DFT results

Hf₂TiSe₃Te₃ (space group P3m1, no. 156) by r2SCAN+D3(BJ) → enthalpy of formation -1.2 eV per atom
BaIrGa₆ (space group P4/mmm, no. 123) by PBEsol → enthalpy of formation -0.5 eV per atom
MgGeAs₂ (magnesium germanium arsenide) (space group P-4m2, no. 115) by HSE06 (remark: doubtful: it includes the strain energy of another functional's geometry) → enthalpy of formation -0.3 eV per atom
TaNb₂ (space group Fd-3m, no. 227) by WC → enthalpy of formation 0.1 eV per atom
EuMg₅ (space group C2/m, no. 12) by PBEsol → enthalpy of formation 0.0 eV per atom
Rh₃Ni₅ (space group I-4m2, no. 119) by PBEsol → enthalpy of formation 0.0 eV per atom
ZnPbHg₆Te₈ (space group Pm, no. 6) by r2SCAN (remark: doubtful: it includes the strain energy of another functional's geometry) → enthalpy of formation -0.2 eV per atom
BaO₄ (space group P2/m, no. 10) by r2SCAN+rVV10 → enthalpy of formation -1.1 eV per atom
Mo₂CrTiN₄ (space group P-3m1, no. 164) by RPA@r2SCAN → enthalpy of formation -0.7 eV per atom
Mg₂Cd₂TeSe₃ (space group Cm, no. 8) by PBEsol → enthalpy of formation -0.8 eV per atom
Rb₂VSeCl₅ (space group I4mm, no. 107) by HSE06 → enthalpy of formation -1.5 eV per atom
Mg₄RuAu₃ (space group P4/mmm, no. 123) by SCAN (remark: doubtful: it includes the strain energy of another functional's geometry) → enthalpy of formation -0.5 eV per atom
Al₅NP₂As₂ (space group R3m, no. 160) by PBEsol → enthalpy of formation -0.5 eV per atom
Fe2Ni9As (space group P4/mmm) by PET-OMat-S (machine-learned potential) → enthalpy of formation -0.1 eV per atom
Ge₆SiC (space group P3m1, no. 156) by PET-MAD-S 1.6 (machine-learned potential) → enthalpy of formation 0.3 eV per atom
Ba₂SrAl₂SnO₉ (space group P-3m1, no. 164) by MACE-MPA-0 (machine-learned potential) → enthalpy of formation -2.6 eV per atom